* RbReO4 [Pnma], (100) surface: r2SCAN+rVV10 (remark: perhaps lowered by a distortion) surface energy σ 0.29 J m-2